At the MN12-SX level, Cd₂GeO₄ (cadmium orthogermanate) [Pbam] shows a theoretical lowest direct band-gap energy E_dir of 2.191 eV.